At the LAK on r²SCAN geometries level, a Ga atom (neighbours O at 1.84, 1.90 and 1.94 Å; nearest metal Zn at 2.76 Å; 1.66 Å from the defect) with the most spin in its sphere at an O vacancy (charge +1; the missing O was bonded to 1 Ga and 3 Zn; nearest metals Ga at 1.7 Å, Zn at 1.7 Å, Zn at 2.2 Å, Zn at 2.6 Å and Zn at 2.9 Å) in a-InGaZnO (In:Ga:Zn = 1:1:4) (remark: not checked against measurements; a learned potential made the glass; the isotropic part lacks core polarization; this form is never the stable one in HSE06) shows an isotropic ⁶⁹Ga hyperfine coupling of 2506 MHz, a principal ⁶⁹Ga hyperfine value (smallest in size) of 2423 MHz, a principal ⁶⁹Ga hyperfine value (middle in size) of 2424 MHz and a principal ⁶⁹Ga hyperfine value (largest in size) of 2670 MHz. According to HSE06 on r²SCAN geometries, an O atom (bonded to 3 In; 1.72 Å from the defect) at interstitial H (charge +1; as a hydroxyl; nearest metals In at 2.4 Å, In at 2.6 Å, In at 2.8 Å, In at 2.9 Å and In at 3.4 Å) in amorphous In-Ga-Zn oxide (In:Ga:Zn = 3:1:2) (remark: such values missed their lab check; a learned potential made the glass) has a quadrupole coupling C_Q of ¹⁷O of 3.99 MHz. At the optB88-vdW//rev-vdW-DF2 level, the reaction Ir(Me-amd)(CO)2(g) + SiH2Cl2(g) → IrSi(s) + 1/2 CH3CHNCH3(g) + 1/2 CH3NCCH2(g) + CH2NH(g) + 2 CO(g) + 2 HCl(g) (Me-amd: N,N'-dimethylacetamidinate) (remark: this method missed its lab check, putting depositions too far uphill) shows an electronic reaction energy of 3.33 eV, a reaction free energy with each gas at 1 bar (200 °C) of 0.37 eV, a reaction free energy with each gas at 1 bar (300 °C) of -0.19 eV and a reaction free energy with each gas at 1 bar (400 °C) of -0.74 eV. According to DFT (r2SCAN), an O atom (bonded to 3 In; to 3 In and 1 Zn without the defect; 3.25 Å from the defect) at interstitial H (charge +1; as a hydroxyl; nearest metals Zn at 2.5 Å, Zn at 2.6 Å, In at 2.7 Å, In at 2.8 Å and Ga at 2.9 Å) in amorphous In-Ga-Zn oxide (In:Ga:Zn = 1:1:2) (remark: such values missed their lab check; a learned potential made the glass; includes a lasting rearrangement of the glass) has a quadrupole coupling C_Q of ¹⁷O of 3.93 MHz and a field-gradient asymmetry η of 0.86. According to HSE06 ΔSCF on r²SCAN+rVV10 geometries, a C atom (in C6H18N3Zr; bonded to 3 H and N; one of 6 alike) of the adsorbed product of the step N-H* + Zr(NMe2)4 → N-Zr(NMe2)3* + HNMe2 on NH$_{2}$/NH-terminated β-Si$_{3}$N$_{4}$(0001) with 6.0 NH$_{2}$ nm⁻² and 6.0 NH nm⁻² (areal coverage of 0.67 per square nanometer) (remark: its lab check passed, but had no case like this; the product may have lower forms) has a core-level C 1s binding energy (from the vacuum level of the adsorbate-free surface, calibrated to one measured line) of 289.18 eV. At the optB88-vdW//r²SCAN+rVV10 level, GeH4 adsorbed on amorphous Al$_{2}$O$_{3}$ with 7.2 OH/nm² (1.11 nm² surface unit cell) (remark: not checked against measurements; includes a surface proton's move; one patch of a glass that a learned potential made; the slab has a lower form) shows a molecular adsorption energy (negative if bound) of -0.45 eV. According to scalar-relativistic ωB97M-V, an isolated neutral S–Se atom pair (lowest electronic state found, relative to the separated-atom limit) (remark: not checked against measurements) has an interaction energy (0.2 Å apart) of 10196.8 eV, an interaction energy (0.25 Å apart) of 6288.8 eV, an interaction energy (0.3 Å apart) of 4071.8 eV, an interaction energy (0.35 Å apart) of 2772.8 eV, an interaction energy (0.4 Å apart) of 1977.0 eV and an interaction energy (0.45 Å apart) of 1460.8 eV. At the DFT (PBEsol) level, wurtzite-type AlN with zinc substituted on 16.7% and zirconium on 16.7% of the cation sites (zero stress, single Al$_{32}$Zn$_{8}$Zr$_{8}$N$_{48}$ SQS, homogeneous polarization switching via the nonpolar h-BN-like phase) (remark: not checked against measurements) shows a switching barrier of 134.8 meV per formula unit, an energy of the reversed state relative to the start, with the dopants left in place of -7.9 meV per formula unit and a spontaneous polarization (half the charge switched along c) of 117.9 μC/cm². At the DFT (r2SCAN) level, an O atom (bonded to 2 In and 1 Ga at 1.85 to 2.12 Å) in a-InGaZnO (In:Ga:Zn = 3:2:1) (sample 2, generated by quenching, no defect introduced) (remark: such values missed their lab check; a learned potential made the glass) shows a quadrupole coupling C_Q of ¹⁷O of 4.28 MHz and a field-gradient asymmetry η of 0.89. According to transition-state theory on rev-vdW-DF2//r²SCAN+rVV10, the reaction Hf(NMe2)4 → Hf(NMe2)3* + NMe2* (Hf(NMe2)4 = tetrakis(dimethylamido)hafnium) at a full inhibitor layer of methanethiol (bound by MeSH → CH3S* + ½ H2; 6.1 per nm²) on clean Cu(111) surface (1.48 nm² surface unit cell, gas-phase pressure of 10 Pa) (remark: not checked against measurements; a surface atom is drawn up, over an unknown barrier; an unconfirmed saddle; with estimated vibrations) has a log10 of the rate constant of the reaction from the adsorbed state in s⁻¹ (250 °C) of -10.6. At the DD-PBE0 on HSE06 geometries level, oxygen-site fluorine in rutile titanium(IV) oxide (charge 0, spin 1/2, about Cs symmetry, nucleus: Ti with 6 O at 1.92 to 2.00 Å, 3.5 Å from the atom with the most spin) (remark: hardly checked against measurements for such a metal; much of the isotropic part may be the PAW potential's error; the orbital term is left out, and may be large) shows an isotropic ⁴⁷Ti hyperfine coupling a of -3.45 MHz. At the hybrid DFT (HSE06) level, silicon-site iron in 3C-carborundum in F$\bar{4}$3m (lowest-energy configuration for each charge state) (remark: not checked against measurements) shows a lowest principal value of the elastic dipole (positive if it expands the crystal) (charge 0) of -0.3 eV, a middle principal value of the elastic dipole (positive if it expands the crystal) (charge 0) of 7.2 eV and a highest principal value of the elastic dipole (positive if it expands the crystal) (charge 0) of 7.2 eV. At the HSE06 on r²SCAN+rVV10 geometries level, polar orthorhombic HfO$_{2}$ (space group 29) with a cation-site Si fraction of 6.25% (ε$_{xx}$ = ε$_{yy}$ = +2% referred to the polar phase's (111) plane, this phase's own lowest-energy orientation, one SQS realization, Hf$_{30}$Si$_{2}$O$_{64}$) (remark: not checked against measurements; the polar phase is strongly distorted; the best-oriented polar phase is strongly distorted) shows an energy relative to the polar Pca21 film of 0.0 meV per formula unit. At the HSE06 on r²SCAN geometries level, a Ga atom (bonded to 4 O; 2.75 Å from the defect) at an O vacancy (charge +2; the missing O was bonded to 2 In, 1 Ga and 1 Zn; nearest metals Zn at 2.5 Å, In at 2.5 Å, Ga at 2.7 Å, In at 2.8 Å and Zn at 3.1 Å) in InGaZnO$_{4}$ with an amorphous structure (remark: such values missed their lab check; a learned potential made the glass) shows a quadrupole coupling C_Q of ⁷¹Ga of -15.7 MHz. According to scalar-relativistic r²SCAN, an isolated neutral S–Cl atom pair (lowest electronic state found, unrestricted calculation) has a net number of unpaired spins (0.15 Å apart) of 1, a net number of unpaired spins (0.2 Å apart) of 1, a net number of unpaired spins (0.25 Å apart) of 1, a net number of unpaired spins (0.3 Å apart) of 1, a net number of unpaired spins (0.35 Å apart) of 1 and a net number of unpaired spins (0.4 Å apart) of 1. According to scalar-relativistic PBE0, an isolated neutral Rh–Hg atom pair (lowest electronic state found, relative to the separated-atom limit) (remark: not checked against measurements) has an interaction energy (0.9 Å apart) of 453.8 eV, an interaction energy (1 Å apart) of 284.4 eV, an interaction energy (1.1 Å apart) of 183.6 eV, an interaction energy (1.2 Å apart) of 119.8 eV, an interaction energy (1.3 Å apart) of 78.59 eV and an interaction energy (1.4 Å apart) of 51.50 eV. According to LAK + Boltzmann transport with a constant mean free path, tetragonal SrNi$_{2}$Ge$_{2}$ in I4/mmm (r2SCAN lattice parameters and atomic positions) (remark: the same calculation in r2SCAN missed its lab check) has an apparent carrier density from the size of the mean Hall coefficient at 295 K of 24.7 ×10²² cm⁻³ and a Hall mobility at 295 K per nm of mean free path of 0.242 cm²/(V s). According to DFT (r2SCAN), polar orthorhombic (Pca21) HfO2 with Mg on 3.12% of the cation sites and compensating vacancies on 1.56% of the O sites (clamped to the polar phase's (001) plane at -2% biaxial strain, in its own lowest orientation, one quasi-random Hf31MgO63 cell) (remark: not checked against measurements) has an energy relative to the polar Pca21 film of -24.4 meV per formula unit. At the rev-vdW-DF2//r²SCAN+rVV10 level, the reaction Co(CO)2* + 2 Cl* → Co vacancy + CoCl2(CO)2(g) at a top Co atom (originally bonded to 5 Cl) on CoCl2(10-14) (1.49 nm² cell) (remark: not checked against measurements; another spin state is close in energy) shows a desorption energy of the etch product of 1.37 eV. At the HSE06 at r²SCAN's lattice level, hafnium-site tin neighboring an interstitial hydrogen atom in monoclinic hafnium(IV) oxide (C1-symmetric defect with net charge +1) shows a bond length H-O (at the defect) of 0.974 Å and a distance H···O (to the nearest acceptor that the defect's H faces) of 1.978 Å. At the rev-vdW-DF2 level, Al(C2H5)Cp adsorbed on Al/Ni-terminated NiAl(110) (remark: this method missed its lab check) shows a formation energy (against Al(s), CH4(g) and H2(g)) of 5.92 eV. According to RPBE on rescaled PBEsol geometries, the A-type step on the (111) surface of NiSi$_{2}$ (nickel disilicide) (CaF2-type, no reconstruction, vicinal (112) with 8.8 Å wide terraces ending in a complete Si-Ni-Si trilayer, step one trilayer high, 2nd-lowest-energy edge (PBEsol, mid-range μ), minimum edge CN = 5 on Si, +1 Si per period vs. bulk plus terraces) (remark: rough, as it depends on the slab's thickness; such dipoles came out smaller than the few measured ones) has a step dipole moment per period (positive if it lowers the work function) of -0.117 D. According to PBE0-D3(BJ)/SMD//B3LYP-D4, the breaking of the Ge-O bond in a cluster model of GeO$_{2}$, Ge(OH)$_{2}$F-OGe(OH)$_{3}$, by aqueous H$_{2}$O$_{2}$ along a pathway that preserves the latter's O-O bond (with 3 extra explicit water molecules and 1 M etchant, via an associative route) (remark: this method missed its lab check) has a Gibbs energy of the product complex relative to the separated reactants (25 °C) of 27.0 kJ/mol. At the r²SCAN-D4//ωB97X-D3(BJ) level, the gas-phase dissociative ionization e⁻ + GaH2(NEtMe) → GaH2 + NEtMe⁺ (rearranged) + 2 e⁻ (remark: not checked against measurements) shows a thermochemical threshold energy at 0 K of 8.55 eV. According to HSE06 + Boltzmann transport with a constant mean free path, orthorhombic SrMg$_{2}$Pd in Cmcm (structure optimized with r2SCAN, axes chosen so that b > c > a) (remark: the same calculation in r2SCAN missed its lab check; a component's sign depends on the scattering that is assumed; so anisotropic that a polycrystal's value can lie far from the mean) has an ordinary weak-field Hall coefficient at 295 K (negative if electron-like) (field along a) of -1.60 ×10⁻¹⁰ m³/C, an ordinary weak-field Hall coefficient at 295 K (negative if electron-like) (field along b) of -3.52 ×10⁻¹⁰ m³/C, an ordinary weak-field Hall coefficient at 295 K (negative if electron-like) (field along c) of -0.169 ×10⁻¹⁰ m³/C and an ordinary weak-field Hall coefficient at 295 K (negative if electron-like) (averaged over directions) of -1.76 ×10⁻¹⁰ m³/C. At the ωB97M-V//ωB97X-D3(BJ) level, the gas-phase ion-pair dissociation e⁻ + SiF$_{2}$ClI → SiFClI⁺ + F⁻ + e⁻ (remark: not checked against measurements) shows a thermochemical threshold energy at 0 K of 11.03 eV. At the scalar-relativistic r²SCAN level, an isolated neutral Ni–Y atom pair (head-on impact, CM-frame energies, lowest electronic state obtained) (remark: not checked against measurements) shows a distance of closest approach (at 1000 eV) of 0.596 Å and a distance of closest approach (at 3000 eV) of 0.4155 Å. According to r²SCAN + SOC, tetragonal V$_{3}$B$_{2}$ in P4/mbm (remark: not checked against measurements) has a ballistic conductance per area (across the (001) plane) of 0.695 ×10¹⁵ S/m², a ballistic conductance per area (across the (100) plane) of 0.492 ×10¹⁵ S/m², a ballistic conductance per area (across the (110) plane) of 0.481 ×10¹⁵ S/m², a ballistic conductance per area (across the (101) plane) of 0.634 ×10¹⁵ S/m², a ballistic conductance per area (across the (111) plane) of 0.596 ×10¹⁵ S/m² and a ballistic conductance per area (mean over all planes) of 0.543 ×10¹⁵ S/m². At the DD-PBE0 on r²SCAN+rVV10 geometries level, La-doped anatase TiO$_{2}$ with 1 La on the Ti sublattice and 1 H at interstitial sites per 16 f.u. (lowest-energy configuration found, zero stress, space group Pm) (remark: not checked against measurements) shows a calculated band gap of 3.49 eV. At the B2GP-PLYP-D3(BJ)//ωB97X-D3(BJ) level, gaseous CoCl2(PH3) (name: dichloro(phosphine)cobalt) (remark: not checked against measurements; a ground state's spin is unsure) shows an adiabatic ionization energy of 9.20 eV. At the optB88-vdW//rev-vdW-DF2 level, the CH$_{3}$NH$_{2}$ adsorbate on the Si termination of hexagonal MoSi$_{2}$(10$\bar{1}$1) (remark: the same calculation in rev-vdW-DF2 missed its lab check) shows an adsorption energy (negative if bound) of -1.27 eV and a formation energy (against CH4(g), NH3(g) and H2(g)) of -0.24 eV. According to ωB97X-D3(BJ), the homogeneous gas-phase silylation step BCl$_{3}$ + SiHCl$_{3}$ → BCl$_{2}$SiCl$_{3}$ + HCl has a reaction entropy at 298 K and 1 bar of -3.0 J/(mol K) and a zero-point contribution to the reaction enthalpy of -6.4 kJ/mol.